Computed values

Q: What does RPBE on r2SCAN geometries give for Cd migration by the vacancy mechanism in RuAl [Pm-3m] (on Ru's site, paired with a vacancy of Ru, rich limits set by the pure elements or spontaneous vacancies, ignoring other compounds) (remark: the same calculation in r2SCAN missed its lab check; an upper bound; diffusion in real samples may be far faster)?
A: The diffusion activation energy at the equilibrium vacancy concentration under Ru-rich conditions is 3.62 eV and the diffusion activation energy at the equilibrium vacancy concentration under Al-rich conditions is 2.35 eV.

Task: estimate the ωB97X-D3(BJ) result for the saddle point of the gas-phase RhF$_{6}$ + HN(CH$_{3}$)$_{2}$ → Rh(N(CH$_{3}$)$_{2}$)F$_{5}$ + HF protolysis step (doublet path) (remark: spin-contaminated).
Answer: H-F distance (forming bond) 0.97 Å and Mayer's bond order for the nascent hydrogen-fluorine bond 0.85